crystal & symmetry & system & method & mean outward relaxation of the nearest neighbours around the defect [Å] & largest displacement magnitude among host-lattice atoms [Å] \\
\hline
Sc$_{3}$C$_{2}$F & P-3m1, No. 164 & neutral vacant fluorine site, calculated in a cell of 24 atoms & r2SCAN & 0.006 & 0.014 \\
Hf$_{2}$ZrSe$_{3}$Te$_{3}$ & P3m1, No. 156 & neutral vacant hafnium site (site 2 of 2), calculated in a cell of 36 atoms & PBE+D3(BJ) & 0.066 & 0.362 \\
Al$_{2}$PAs & R3m, No. 160 & neutral vacant aluminum site (next to 3 As and 1 P), biaxial ε$_{∥}$ = +1% in (0001) ({111} in cubic indices), 64 atoms/cell & PBEsol & -0.187 & 0.234 \\
TaMoCo$_{3}$Ni$_{3}$ & Amm2, No. 38 & neutral tantalum on the cobalt site (site 1 of 2), calculated in a cell of 32 atoms & PBEsol & 0.067 & 0.194 \\
NbSiC$_{2}$ & R3m, No. 160 & neutral vacant silicon site, calculated in a cell of 28 atoms & r2SCAN & 0.367 & 0.411 \\
ilmenite-type MnSnO$_{3}$ & R-3, No. 148 & neutral tin on the manganese site, calculated in a cell of 40 atoms & PBE & 0.111 & 0.194 \\
Cs2ClBr & P4/mmm & neutral Br vacancy, 32-atom cell & r2SCAN & -0.013 & 0.013 \\
15R-SiC & - & neutral vacant carbon site (site 2 of 5), calculated in a cell of 40 atoms & PBEsol & 0.033 & 0.061 \\
Mg$_{2}$ZnO$_{3}$ & P2$_{1}$/m, No. 11 & neutral vacant oxygen site (next to 4 Mg and 2 Zn), calculated in a cell of 24 atoms & PBEsol & -0.033 & 0.256 \\
YScAl2N4 & R-3m & neutral Y-on-Al antisite, 32-atom cell & PBEsol & 0.127 & 0.133 \\
Mg5ZnO6 & Cmmm & neutral Zn-on-Mg antisite (site 2 of 3), 24-atom cell & PBEsol & 0.024 & 0.029 \\
Sn2Ge5Si & R3m & neutral Ge-on-Sn antisite (next to 4 Ge), 32-atom cell & PBEsol & -0.118 & 0.130 \\
LaYGeO5 & Pc & neutral Ge vacancy (site 1 of 2), 32-atom cell & r2SCAN & 0.301 & 0.999 \\
LiRuZn$_{2}$ & Fm-3m, No. 225 & neutral vacant zinc site, calculated in a cell of 32 atoms & r2SCAN & -0.087 & 0.151 \\
GeSb$_{2}$Se$_{2}$Te$_{2}$ & R3m, No. 160 & neutral vacant antimony site (next to 6 Se), calculated in a cell of 28 atoms & rVV10 & 0.065 & 0.392 \\
SnSi$_{2}$Ge$_{3}$ & I-4m2, No. 119 & neutral tin on the silicon site, biaxially strained by +1% in the (001) plane, cell of 54 atoms & PBEsol & 0.163 & 0.183 \\
La$_{4}$Y$_{2}$O$_{9}$ & P-1, No. 2 & neutral vacant oxygen site (site 5 of 5), calculated in a cell of 30 atoms & PBEsol & 0.014 & 0.077 \\
HgZn$_{2}$S$_{3}$ & P6$_{3}$mc, No. 186 & neutral vacant zinc site (site 2 of 2), calculated in a cell of 36 atoms & PBE & -0.021 & 0.215 \\
Mg$_{2}$CdSnO$_{4}$ & Pm, No. 6 & neutral vacant oxygen site (next to 1 Cd, 1 Mg and 2 Sn), calculated in a cell of 32 atoms & rev-vdW-DF2 & -0.089 & 0.477 \\
Ge$_{3}$Si$_{3}$N$_{8}$ & Pm, No. 6 & neutral silicon on the germanium site (site 1 of 3), calculated in a cell of 28 atoms & LDA & -0.072 & 0.080 \\
Sc$_{3}$AlN$_{4}$ & R-3m, No. 166 & neutral vacant nitrogen site (next to 6 Sc), calculated in a cell of 32 atoms & PBEsol & 0.058 & 0.061 \\
HfTiCO & R3m, No. 160 & neutral vacant hafnium site, calculated in a cell of 28 atoms & r2SCAN & 0.114 & 0.177 \\
HfSSe & P-3m1, No. 164 & neutral vacant selenium site, calculated in a cell of 24 atoms & PBE+D3(BJ) & 0.051 & 0.052 \\
Ag$_{6}$InSn & P4/mmm, No. 123 & neutral indium on the tin site, calculated in a cell of 32 atoms & PBEsol & -0.010 & 0.013 \\
GeTi$_{2}$VO$_{8}$ & Cmm2, No. 35 & neutral germanium on the titanium site (site 2 of 2), calculated in a cell of 24 atoms & PBE & -0.038 & 0.051 \\
zinc-blende GaP & F-43m & neutral P vacancy, 32-atom cell & PBEsol & -0.194 & 0.194 \\
matlockite-type BaHCl & - & neutral vacant chlorine site, calculated in a cell of 24 atoms & PBEsol & -0.006 & 0.024 \\
SnGeO$_{4}$ & Cmmm, No. 65 & neutral germanium on the tin site, calculated in a cell of 24 atoms & PBEsol & -0.104 & 0.134 \\
A15 Ti$_{3}$Ir & - & neutral vacant titanium site, calculated in a cell of 32 atoms & r2SCAN & -0.026 & 0.418 \\
GeSi$_{5}$N$_{8}$ & I-4, No. 82 & neutral vacant nitrogen site (next to 1 Ge and 2 Si), calculated in a cell of 28 atoms & PBE & -0.084 & 0.341 \\
LiPd & P-6m2, No. 187 & neutral vacant lithium site, calculated in a cell of 36 atoms & PBEsol & -0.047 & 0.094 \\
Cd$_{5}$S$_{2}$SeTe$_{2}$ & Cm, No. 8 & neutral vacant sulfur site (site 2 of 2), calculated in a cell of 30 atoms & PBEsol & -0.149 & 0.823 \\